Computed values

compound & system & functional & remark & result \\
\hline
SiO2 (amorphous, Si-CH3 coverage 4.1 nm⁻²) & C atom (bonded to 2 N, and to Si of the surface) of intact adsorbed 1,3-dimethylimidazol-2-ylidene, adsorbed at an areal density of 0.69/nm² & PBEsol ΔSCF on r²SCAN+rVV10 geometries & not checked against measurements; one small patch, and a learned potential made the glass & core-level C 1s binding-energy shift (relative to C bonded to 2 N in gaseous IMe) 1.26 eV \\
hydrogen-passivated Si(100)-2×1 surface with a single H on every dimer atom & C atom (in C6H15O3Si; bonded to 3 H and C; one of 3 alike) of the adsorbed product of the step Si-H* + Si(OEt)4 → Si-Si(OEt)3* + EtOH, adsorbed at an areal density of 0.85/nm² & HSE06 ΔSCF on r²SCAN+rVV10 geometries & not checked against measurements; the product may have lower forms & core-level C 1s binding-energy shift (relative to C bonded to 3 H and C in gaseous Si(OEt)4) -0.63 eV \\
bare Ru(0001) surface & C atom (in C2H6Al; bonded to 3 H and Al) of the adsorbed product of the step AlMe3 → AlMe2* + Me*, adsorbed at an areal density of 0.99/nm² & PBEsol ΔSCF on r²SCAN+rVV10 geometries & not checked against measurements; the product may have lower forms & chemical shift of the carbon 1s binding energy relative to carbon bound to 3 H and Al in vapour-phase trimethylaluminium, after adding the work function that the surface has before adsorption -0.90 eV \\
hydroxylated (-111) surface of monoclinic HfO2 with 2.3 terminal and 2.3 bridging OH groups per nm² & C atom (in C6H17HfN2O; bonded to 2 H, N and C; one of 2 alike) of the adsorbed product of the step O-Hf(NEtMe)3* + H2O → O-Hf(NEtMe)2(OH)* + HNEtMe (earlier: Hf(NEtMe)4 binds at O-H and loses NEtMe as HNEtMe), adsorbed at an areal density of 0.76/nm² & PBEsol ΔSCF on r²SCAN+rVV10 geometries & not checked against measurements; the product may have lower forms & C 1s CLS relative to C bonded to 2 H, one N and one C in an isolated Hf(NEtMe)4 molecule -0.08 eV \\
bare Mo(110) surface & C atom (bonded to H, 2 C and Hf; one of 10 alike) of intact adsorbed HfCp2Cl2, adsorbed at an areal density of 0.89/nm² & RPBE ΔSCF on r²SCAN+rVV10 geometries & not checked against measurements; at best metastable, as a reacted form is lower; a charge-transfer final state, so the main line may lie higher & core-level C 1s binding-energy shift (relative to C bonded to H, 2 C and Hf in gaseous HfCp2Cl2, after adding the adsorbate-free surface's work function) -0.91 eV \\
(2×2) phase of fcc-site O on Ir(111) at 1/4 ML coverage & C atom (bonded to 2 C and N, and to Ir of the surface) of intact adsorbed aniline, adsorbed at an areal density of 0.98/nm² & r²SCAN ΔSCF on r²SCAN+rVV10 geometries & not checked against measurements; a bond of the surface opens & core-level C 1s binding-energy shift (relative to C bonded to N and 2 C in gaseous aniline, after adding the adsorbate-free surface's work function) 0.11 eV; initial-state part of the C 1s shift (relative to C bonded to N and 2 C in gaseous aniline, after adding the adsorbate-free surface's work function) 3.11 eV; final-state (screening) part of the C 1s shift (relative to C bonded to N and 2 C in gaseous aniline, after adding the adsorbate-free surface's work function) -3.00 eV \\
clean (0001) face of Al2O3 in the alpha phase & C atom (in C4H12NSi; bonded to 2 H, N and C; one of 2 alike) of reacted SiH3(NEt2) (split into C4H12NSi (on Al and O) and H (on Al)), adsorbed at an areal density of 0.73/nm² & HSE06 ΔSCF on r²SCAN+rVV10 geometries & not checked against measurements; other products may be lower & core-level C 1s binding-energy shift (relative to C bonded to 2 H, N and C in gaseous SiH3(NEt2)) -0.30 eV \\